Calculated properties

We ran G0W0@ωB97X-D3(BJ)//ωB97X-D3(BJ) on gaseous BCl3(NH3) (name: amminetrichloroboron) (remark: not checked against measurements) and found that its binding energy of occupied level 9 counted down from the HOMO, degenerate levels counted once is 24.5 eV, its binding energy of occupied level 10 counted down from the HOMO, degenerate levels counted once is 25.7 eV and its binding energy of occupied level 11 counted down from the HOMO, degenerate levels counted once is 31.3 eV.
We ran G0W0@ωB97X-D3(BJ)//ωB97X-D3(BJ) on gaseous ICl3 (name: iodine trichloride) (remark: not checked against measurements) and found that its binding energy of occupied level 9 counted down from the HOMO, degenerate levels counted once is 22.3 eV, its binding energy of occupied level 10 counted down from the HOMO, degenerate levels counted once is 25.0 eV and its binding energy of occupied level 11 counted down from the HOMO, degenerate levels counted once is 27.7 eV.